## Mg3SnSTe3 (Cm)
optB86b-vdW results
median energy of optical transitions: 3.296 eV

## Ga5BAs6 (Pm)
HSE06 results
median energy of optical transitions: 4.965 eV

## Cd2TaNbO7 (Cm)
SOGGA11-X results
median energy of optical transitions: 11.72 eV

## Ag4TiTe4 (I-42m)
PBEsol results
median energy of optical transitions: 2.706 eV
orientationally averaged effective hole mass (harmonic average): 0.699 m_0

## calcium hydride fluoride (F-43m)
PBEsol results
median energy of optical transitions: 8.473 eV
excess enthalpy over a mechanical mixture of Fm-3m CaF2 and Fm-3m CaH2: 8.979 meV per atom

## tetragonal lead titanate
mBJ results
median energy of optical transitions: 7.099 eV

## perovskite lanthanum lutetium oxide
HSE06 results
median energy of optical transitions: 10.75 eV

## MgSbSe3 (R-3)
HSE06+BSE results
median energy of optical transitions: 4.707 eV

## In2AlPSbAs (Pm)
TPSSh results
median energy of optical transitions: 4.286 eV

## SrSnF6 (R-3m)
HSE06 results
median energy of optical transitions: 16.19 eV

## Cd2Hg2Mg3Zn3Se10 (Pm)
HSE06 results
median energy of optical transitions: 6.058 eV

## beta-zirconium molybdate
B3PW91 results
median energy of optical transitions: 8.586 eV

## Fe2Si7GeAs3P5 (P1)
r²SCAN+rVV10 results
median energy of optical transitions: 3.948 eV

## CsRb2Au3As2 (C2/m)
r²SCAN results
median energy of optical transitions: 3.656 eV

## Sr2BiNbO6 (R3), Vac_O⁰ defect (4-fold site), 30-atom cell
r²SCAN results
median energy of optical transitions: 6.053 eV

## InTaO4 (I41md)
SCAN results
median energy of optical transitions: 7.434 eV

## B1 magnesium telluride
HSE06 results
median energy of optical transitions: 5.146 eV

## CdAl4Sb3AsSe (Pm)
B1WC results
median energy of optical transitions: 4.555 eV

## silver tetracyanoborate (P-43m)
B1WC results
median energy of optical transitions: 9.674 eV

## lutetium stannate (Fd-3m)
r²SCAN results
median energy of optical transitions: 9.636 eV

## Zn8SeTe7 (Pmm2)
PBEsol results
median energy of optical transitions: 4.424 eV

## Bi3SbO2S4 (Cm)
GW (G₀W₀@r²SCAN) results
median energy of optical transitions: 4.449 eV

## SrTeV2O8 (C2/m)
PBEsol results
median energy of optical transitions: 5.563 eV

## NaMg2InSe4 (Ama2)
HSE06 results
median energy of optical transitions: 6.741 eV

## K2Ag2TiS4 (P1)
M11 results
median energy of optical transitions: 11.57 eV

## BaSrIn4O8 (Pm)
evGW0@PBEsol results
median energy of optical transitions: 9.777 eV

## KAlSe2 (C2/c)
MN12-SX results
median energy of optical transitions: 6.871 eV

## Te3SeO8 (Pm)
GW (G₀W₀@r²SCAN) results
median energy of optical transitions: 8.185 eV

## B1 magnesium selenide
LAK results
median energy of optical transitions: 6.680 eV

## Cs2CuAuCl6 (I4/mmm)
r²SCAN results
median energy of optical transitions: 1.014 eV

## cubic potassium tantalate, As_Ta defect, 25% As
PBEsol results
remark: doubtful: two programs disagree under PBEsol
median energy of optical transitions: 6.082 eV

## GaIn2N3 (Cc)
GW (G₀W₀@HSE06) results
median energy of optical transitions: 6.593 eV